DFT results

According to r2SCAN on r2SCAN+rVV10 geometries, a surface Si atom (bonded to 4 O; 0.6 Å below the surface's top heavy atom; one of 14 alike) of bare α-quartz SiO2(0001), closed by siloxane bridges has a Q_Bader of Si (ground state) of 3.22 e, a final-state partial charge on Si from Bader analysis, including the charge of the core hole of 3.50 e and a highest minus lowest initial-state Si 2p3/2 core-level shift (CLS) among like atoms of 0.05 eV.
According to transition-state theory on rev-vdW-DF2//r2SCAN+rVV10, the reaction O-H* + MoOCl4 → O-MoCl4(OH)* on TiN(111), with a full layer of O in the places of the next N, and H on one O in three (0.93 nm² cell, gas at 10 Pa) (remark: this method missed its lab check on sticking probabilities; includes a rearrangement of the surface) has a log10 of the rate constant from the adsorbed state in s⁻¹ at 250 °C of 8.1.
At the r2SCAN+rVV10 level, Hf₀.₅Zr₀.₅O₂ (Pca2₁) doped with Ce at 6.25% of the cation sublattice (biaxially strained (0%) (001) film, single Hf₁₅Zr₁₅Ce₂O₆₄ SQS, coherent polarization reversal through the tetragonal structure) shows a mean anion displacement relative to the cations of 0.557 angstrom and an effective charge of an anion over its travel of -1.95 e.
According to r2SCAN+rVV10, N2O adsorbed on hydroxylated bixbyite Y2O3(111), with 3.1 bridging OH per nm² (coverage 0.52 per nm², intact) (remark: not checked against measurements) has a binding energy to the surface (negative if bound) of -0.39 eV.
According to binary-encounter-Bethe (BEB) theory on Hartree-Fock orbitals with an ωB97M-V threshold, gaseous Mo(CO)(N2) (name: carbonyl(dinitrogen)molybdenum) (remark: not checked against measurements; Hartree-Fock's electronic state may differ from DFT's; a ground state's spin is unsure) has a total ionisation cross section σ_ion for 50 eV electrons of 10.3 Å², a total ionisation cross section σ_ion for 70 eV electrons of 11.0 Å², a total ionisation cross section σ_ion for 100 eV electrons of 10.9 Å², a total ionisation cross section σ_ion for 200 eV electrons of 8.96 Å², a total ionisation cross section σ_ion for 500 eV electrons of 5.44 Å² and a total ionisation cross section σ_ion for 1000 eV electrons of 3.34 Å².
According to r2SCAN + spin-orbit coupling, LuPdAl [P6̄2m, no. 189] (structure optimized with r2SCAN) has an areal ballistic conductance for transport normal to the (0001) plane of 0.738 ×10¹⁵ S/m², an areal ballistic conductance for transport normal to the (101̄0) plane of 0.431 ×10¹⁵ S/m², an areal ballistic conductance for transport normal to the (112̄0) plane of 0.437 ×10¹⁵ S/m² and an areal ballistic conductance for transport normal to the (101̄1) plane of 0.732 ×10¹⁵ S/m².
At the HSE06 on r2SCAN geometries level, a Ga atom (bonded to 6 O; 2.42 Å from the defect) at interstitial H (charge +1; as a hydroxyl; nearest metals In at 2.3 Å, Ga at 2.4 Å, In at 2.5 Å, Ga at 2.6 Å and Ga at 2.9 Å) in amorphous-phase InGaZnO₄ (remark: such values missed their lab check; a learned potential made the glass) shows a ⁷¹Ga quadrupole coupling constant (C_Q) of 6.6 MHz.
According to PBEsol ΔSCF on r2SCAN+rVV10 geometries, a C atom (bonded to 2 F and C) of intact adsorbed hexafluorobutadiene on hydroxylated monoclinic HfO2(-111), with 2.3 terminal OH and 2.3 bridging OH per nm² (coverage 0.76 per nm²) (remark: not checked against measurements; a bond of the surface opens) has a C 1s core-level shift (CLS) from the line of C with bonds to 2 F and to C in gas-phase C₄F₆ of -1.63 eV.
According to harmonic transition-state theory on RPBE//rev-vdW-DF2, the dissociation of BH₂OC(CF₃)(CHC(CF₃)(O))* into hfac* and BH₂* on the Rh(111) surface (hfac: hexafluoroacetylacetonate) (remark: a bond is so stretched that an adsorbate may be little more than its pieces; the barrier may be far too high, as the path may not begin at the reactant's lowest pose) has a log10(k1/s⁻¹), forward step, T = 200 °C of 4.5, a log10(k1/s⁻¹), forward step, T = 300 °C of 6.0 and a log10(k1/s⁻¹), forward step, T = 400 °C of 7.0.
At the PBE0-D3(BJ)/SMD//B3LYP-D4 level, cleavage of the W–O bond by the oxygen atom of NH₂OH in a WO₂(OH)-OWO₂OH cluster representing WO₃ in water (3 extra explicit H2O, [etchant] = 1 M, incoming ligand coordinates to the metal first) (remark: this method missed its lab check; the change with temperature is unreliable; rough, as its top isn't a saddle; B3LYP-D4 and ωB97M-V disagree, so the saddle may be misplaced; the metal has fewer neighbors than in many solids, so may react far more easily than its film; the metal may hold too few waters; ωB97M-V's barriers on metals are below measured ones; forms with a further bridge, which can be much lower, were left out) shows a log10 of the Eyring rate constant per bond (s⁻¹) at 80 °C and 1 M etchant of 4.7.
According to ωB97M-V//ωB97X-D3(BJ), gaseous TeCl (name: tellurium monochloride) has an energy change on structural relaxation of the cation after vertical ionization of -0.06 eV and an E(anion//anion) − E(anion//neutral) of -0.12 eV.
According to B3LYP-D4/C-PCM, the first transition state in the aqueous cleavage of the Sn-O bond of Sn(CH3)(OH)2-OSn(OH)2CH3 (a cluster model of a tin-oxo resist) by Cl⁻ (3 further explicit waters, etchant at 1 mol/L, a path on which the metal first binds the new group; at this point: Sn-Cl forms) has a d(Sn–O) for the bond to the leaving group of 2.329 angstrom, a magnitude of the unstable-mode frequency of 34 cm-1, an interatomic distance r(Sn-Cl) for the developing bond of 3.559 angstrom and a bond angle between the attacking and departing groups of 86 degrees.
According to r2SCAN+rVV10, ilmenite-type LaInO3 (stress-free, space group R-3) (remark: not checked against measurements; the ilmenite-type cell's phonons weren't tested) has a smallest lattice constant of 5.810 angstrom, an intermediate lattice parameter of 5.810 angstrom, a longest unit-cell edge of 15.290 angstrom, a Vf.u. of 74.49 Å^3 and a largest atomic shift from an ideal position of 0.12 angstrom.
At the rev-vdW-DF2 level, MoI on O-precovered Mo(110) (6.2 O/nm²) (in-plane cell area 1.12 nm²) (remark: this method missed its lab check on clean surfaces; an adsorbed state may be short-lived) shows a ΔΔE_ads vs. clean surface (positive = weaker binding) of 1.19 eV.
According to ωB97M-V//ωB97X-D3(BJ), gaseous SiH2F (name: fluorosilyl radical) has an adiabatic ionization energy of 7.95 eV and an adiabatic electron affinity (EA_a) of 1.55 eV.
At the scalar-relativistic r2SCAN level, an isolated pair of neutral Na and K atoms (lowest electronic state found, the interaction energy over the bare nuclei's repulsion) (remark: not checked against measurements) shows a φ(r = 0.9 Å) of 0.0255, a φ(r = 1 Å) of 0.0202, a φ(r = 1.1 Å) of 0.0159, a φ(r = 1.2 Å) of 0.0122, a φ(r = 1.3 Å) of 0.00917 and a φ(r = 1.4 Å) of 0.00682.
At the PBE0-D3(BJ)//ωB97X-D3(BJ) level, the gas-phase abstraction Ru(EtCp)2 + CH3 → Ru(cyclo[C(CHCH3)CHCHCHCH])(EtCp) + CH4 (remark: the same calculation in ωB97M-V missed its lab check on activation energies) shows a ΔH‡(298 K) relative to separated reactants on the doublet surface of 25.3 kJ/mol.
At the ωB97M-V//ωB97X-D3(BJ) level, gaseous HfCpF (name: (cyclopentadienyl)fluorohafnium) (remark: spin-contaminated) shows a multiplicity of the electronic ground state of 1.
At the r2SCAN+rVV10 level, an extra hydrogen atom in an interstitial position near the boundary between HfO₂ (amorphous) and WSe₂ (monolayer) (on the a-HfO₂ side, 6.7 Å from interface 2, bonds: 1 O at charge +1, 2 Hf at charge -1) (remark: one site in one model; shallow levels aren't counted) shows an energetically favored charge state with EF at the top of the valence band of monolayer WSe₂ of 1 e and a stable charge state with the Fermi level at the conduction band minimum of monolayer WSe₂ of -1 e.
At the r2SCAN level, Hf₀.₅Zr₀.₅O₂ (Pca2₁) doped with Ti at 6.25% of the cation sublattice (one Hf₁₅Zr₁₅Ti₂O₆₄ quasi-random supercell as a single-domain (001) film, equibiaxial strain of -2%, Voigt axes set with 1 on the long axis and 3 on the polarization vector counted from the fluorite structure) (remark: not checked against measurements) shows a d33,f (clamped film, out-of-plane) of -1.80 pm/V.
At the PBEsol ΔSCF on r2SCAN+rVV10 geometries level, a surface Al atom (bonded to 6 Ru and 4 Al, and to F of the adsorbate; level with the adsorbate-free surface's top heavy atom) beside intact adsorbed BF3 on bare RuAl(110) (coverage 1.00 per nm²) (remark: its lab check passed, but had no case like this) shows a ΔEB(Al 2p3/2) relative to the substrate line of 0.67 eV.
According to HSE06, a vacant O site near the boundary between a nitrided SiO₂ film and the polar faces of the 4H polytype of SiC (Si-face 4H-SiC(0001) with nitrided SiO₂, site bonded to 2 Si in the amorphous SiO₂, 4.6 Å from interface 1) (remark: one site in one model) has a net spin polarization N↑ − N↓ in charge state +2 of 0.00 μ_B and a minimum Si–Si distance across the vacancy (q = +2) of 5.23 angstrom.
According to transition-state theory on CCSD(T)//PBE0-D3(BJ), the gas-phase reaction SiMe2Cl2 + HF → SiMe2FCl + HCl (remark: not checked against measurements; the barrier from the reactants' complex may be much higher) has a log10 of the pseudo-first-order rate coefficient (s⁻¹) at 200 °C under 100 Pa of the co-reactant of -10.5, a log10 of the pseudo-first-order rate coefficient (s⁻¹) at 300 °C under 100 Pa of the co-reactant of -8.2 and a log10 of the pseudo-first-order rate coefficient (s⁻¹) at 400 °C under 100 Pa of the co-reactant of -6.6.
According to RPBE, the Σ3 (112) twin boundary in B20 CoSi (remark: not checked against measurements) has a work of separation of the interface of 3.18 J/m^2.